Simulation summary

[PET-MAD-S 1.6+D3(BJ) (machine-learned potential)] trigonal Fr3HI2 (P-3m1): Voigt–Reuss–Hill shear modulus = 4.45 GPa, polycrystalline Young's modulus (Hill) = 11.24 GPa, elastic tensor component C11 = 12.75 GPa, elastic tensor component C12 = 5.31 GPa, elastic tensor component C13 = 4.93 GPa, elastic tensor component C33 = 14.99 GPa
[MACE-MPA-0 (machine-learned potential)] trigonal Mn8ReW3 (P3m1): Voigt–Reuss–Hill shear modulus = 103.4 GPa, polycrystalline Young's modulus (Hill) = 272.5 GPa, elastic tensor component C11 = 390.4 GPa, elastic tensor component C12 = 177.8 GPa, elastic tensor component C13 = 179.4 GPa, elastic tensor component C33 = 387.7 GPa
[PET-OMat-S (machine-learned potential)] monoclinic BiGeS2ScY3 (Pm): Voigt–Reuss–Hill shear modulus = 37.37 GPa, polycrystalline Young's modulus (Hill) = 94.50 GPa, polycrystalline Poisson's ratio ν (Hill average) = 0.264, longitudinal wave speed cL in a polycrystal = 4.537 km/s, vt (polycrystal) = 2.568 km/s, Debye characteristic temperature from elastic data = 294.4 K
[PET-OMAD-S (machine-learned potential)] monoclinic As2CuSrZn (C2): Voigt–Reuss–Hill shear modulus = 22.79 GPa, polycrystalline Young's modulus (Hill) = 60.84 GPa, highest Gamma-point phonon wavenumber of the calculated cell = 212.0 1/cm, E − E(I-4m2 ordering) = 1.653 meV/atom, polycrystalline Poisson's ratio ν (Hill average) = 0.335, longitudinal wave speed cL in a polycrystal = 3.861 km/s
[PET-OMAD-S (machine-learned potential)] HfRhSn (Pnma): Voigt–Reuss–Hill shear modulus = 42.40 GPa, polycrystalline Young's modulus (Hill) = 114.6 GPa, polycrystalline Poisson's ratio ν (Hill average) = 0.351, longitudinal wave speed cL in a polycrystal = 3.955 km/s, vt (polycrystal) = 1.894 km/s, Debye characteristic temperature from elastic data = 238.8 K
[MACE-MPA-0 (machine-learned potential)] cubic AlNiScZn (F-43m): Voigt–Reuss–Hill shear modulus = 42.58 GPa, polycrystalline Young's modulus (Hill) = 112.6 GPa, elastic tensor component C11 = 143.6 GPa, elastic tensor component C12 = 86.51 GPa, elastic tensor component C44 = 55.65 GPa, polycrystalline Poisson's ratio ν (Hill average) = 0.322
[PBEsol] rhombohedral caesium hexafluorobromate (CsBrF6) (R-3m): Voigt–Reuss–Hill shear modulus = 5.70 GPa, polycrystalline Young's modulus (Hill) = 15.06 GPa, elastic tensor component C11 = 26.75 GPa, elastic tensor component C12 = 10.86 GPa, elastic tensor component C13 = 5.56 GPa
[MACE-MPA-0 (machine-learned potential)] trigonal Fe4MoTa (P-3m1): Voigt–Reuss–Hill shear modulus = 76.17 GPa, polycrystalline Young's modulus (Hill) = 201.8 GPa, elastic tensor component C11 = 289.4 GPa, elastic tensor component C12 = 134.6 GPa, elastic tensor component C13 = 137.5 GPa, elastic tensor component C33 = 335.3 GPa
[SevenNet-l3i5 (machine-learned potential)] NbNi8 (I4/mmm): Voigt–Reuss–Hill shear modulus = 64.89 GPa, polycrystalline Young's modulus (Hill) = 175.0 GPa, elastic tensor component C11 = 298.4 GPa, elastic tensor component C12 = 115.2 GPa, elastic tensor component C13 = 163.6 GPa, elastic tensor component C33 = 251.0 GPa
[MACE-MPA-0 (machine-learned potential)] Y3Fe3Sn (Cmcm): Voigt–Reuss–Hill shear modulus = 36.11 GPa, polycrystalline Young's modulus (Hill) = 92.52 GPa, polycrystalline Poisson's ratio ν (Hill average) = 0.281, longitudinal wave speed cL in a polycrystal = 4.344 km/s, vt (polycrystal) = 2.396 km/s, Debye characteristic temperature from elastic data = 288.8 K
[MACE-MPA-0 (machine-learned potential)] Sc4P3Bi (Pm-3m): Voigt–Reuss–Hill shear modulus = 55.09 GPa, polycrystalline Young's modulus (Hill) = 135.6 GPa, elastic tensor component C11 = 195.1 GPa, elastic tensor component C12 = 28.60 GPa, elastic tensor component C44 = 41.54 GPa, polycrystalline Poisson's ratio ν (Hill average) = 0.231
[PBEsol] monoclinic AsAu3Ba6Sb2 (C2/c): Voigt–Reuss–Hill shear modulus = 20.29 GPa, polycrystalline Young's modulus (Hill) = 51.65 GPa, highest Gamma-point phonon wavenumber of the calculated cell = 118.6 1/cm, E − E(Immm ordering) = -0.157 meV/atom, polycrystalline Poisson's ratio ν (Hill average) = 0.273, longitudinal wave speed cL in a polycrystal = 2.947 km/s
[SevenNet-0 (machine-learned potential)] orthorhombic As3Ga5InSb3 (Pmm2): Voigt–Reuss–Hill shear modulus = 18.39 GPa, polycrystalline Young's modulus (Hill) = 48.43 GPa, polycrystalline Poisson's ratio ν (Hill average) = 0.316, Vickers hardness predicted by an empirical model = 2.777 GPa, longitudinal wave speed cL in a polycrystal = 3.601 km/s, vt (polycrystal) = 1.866 km/s
[MACE-MPA-0 (machine-learned potential)] monoclinic MoO8V2 (C2): Voigt–Reuss–Hill shear modulus = 28.06 GPa, polycrystalline Young's modulus (Hill) = 72.17 GPa, highest Gamma-point phonon wavenumber of the calculated cell = 1048 1/cm, polycrystalline Poisson's ratio ν (Hill average) = 0.286, longitudinal wave speed cL in a polycrystal = 5.197 km/s, vt (polycrystal) = 2.846 km/s
[PET-OMat-S+D3(BJ) (machine-learned potential)] trigonal As4Cu2Mg2Sr3 (P-3m1): Voigt–Reuss–Hill shear modulus = 42.04 GPa, polycrystalline Young's modulus (Hill) = 101.3 GPa, elastic tensor component C11 = 125.2 GPa, elastic tensor component C12 = 33.95 GPa, elastic tensor component C13 = 28.85 GPa, elastic tensor component C33 = 88.27 GPa
[r2SCAN] In2PSb (P3m1): Voigt–Reuss–Hill shear modulus = 25.23 GPa, polycrystalline Young's modulus (Hill) = 65.23 GPa, elastic tensor component C11 = 87.03 GPa, elastic tensor component C12 = 38.35 GPa, elastic tensor component C13 = 28.29 GPa, elastic tensor component C33 = 108.2 GPa
[SevenNet-l3i5 (machine-learned potential)] orthorhombic Ag4Au (Immm): Voigt–Reuss–Hill shear modulus = 21.70 GPa, polycrystalline Young's modulus (Hill) = 60.82 GPa, polycrystalline Poisson's ratio ν (Hill average) = 0.402, longitudinal wave speed cL in a polycrystal = 3.383 km/s, vt (polycrystal) = 1.371 km/s, Debye characteristic temperature from elastic data = 176.1 K
[PET-OMat-S (machine-learned potential)] orthorhombic CdPb2S3 (Immm): Voigt–Reuss–Hill shear modulus = 21.35 GPa, polycrystalline Young's modulus (Hill) = 56.55 GPa, polycrystalline Poisson's ratio ν (Hill average) = 0.324, longitudinal wave speed cL in a polycrystal = 3.452 km/s, vt (polycrystal) = 1.760 km/s, Debye characteristic temperature from elastic data = 200.8 K
[MACE-MPA-0 (machine-learned potential)] rhombohedral N5Ti3VW (R3m): Voigt–Reuss–Hill shear modulus = 102.5 GPa, polycrystalline Young's modulus (Hill) = 271.5 GPa, elastic tensor component C11 = 399.0 GPa, elastic tensor component C12 = 170.8 GPa, elastic tensor component C13 = 216.0 GPa, elastic tensor component C33 = 314.2 GPa
[PET-OMat-S (machine-learned potential)] orthorhombic Au2Ru3Sc6 (Immm): Voigt–Reuss–Hill shear modulus = 36.17 GPa, polycrystalline Young's modulus (Hill) = 97.65 GPa, polycrystalline Poisson's ratio ν (Hill average) = 0.350, longitudinal wave speed cL in a polycrystal = 4.498 km/s, vt (polycrystal) = 2.161 km/s, Debye characteristic temperature from elastic data = 271.8 K
[EAM (force field)] orthorhombic Co5Ni (Cmmm): Voigt–Reuss–Hill shear modulus = 64.55 GPa, polycrystalline Young's modulus (Hill) = 172.7 GPa, polycrystalline Poisson's ratio ν (Hill average) = 0.338, longitudinal wave speed cL in a polycrystal = 5.471 km/s, vt (polycrystal) = 2.708 km/s, Debye characteristic temperature from elastic data = 405.6 K
[PET-OMat-S (machine-learned potential)] In3BP2As2 (Cmm2): Voigt–Reuss–Hill shear modulus = 33.54 GPa, polycrystalline Young's modulus (Hill) = 85.87 GPa, polycrystalline Poisson's ratio ν (Hill average) = 0.280, Vickers hardness predicted by an empirical model = 5.065 GPa, longitudinal wave speed cL in a polycrystal = 4.668 km/s, vt (polycrystal) = 2.580 km/s
[PET-OMAD-S+D3(BJ) (machine-learned potential)] tetragonal As2Ga5PSb2 (I-4m2): Voigt–Reuss–Hill shear modulus = 34.30 GPa, polycrystalline Young's modulus (Hill) = 87.48 GPa, elastic tensor component C11 = 118.1 GPa, elastic tensor component C12 = 26.62 GPa, elastic tensor component C13 = 50.23 GPa, elastic tensor component C33 = 93.81 GPa
[MACE-MPA-0 (machine-learned potential)] trigonal Cd2PbS3 (P-3m1): Voigt–Reuss–Hill shear modulus = 25.44 GPa, polycrystalline Young's modulus (Hill) = 67.34 GPa, elastic tensor component C11 = 93.36 GPa, elastic tensor component C12 = 47.60 GPa, elastic tensor component C13 = 48.09 GPa, elastic tensor component C33 = 98.84 GPa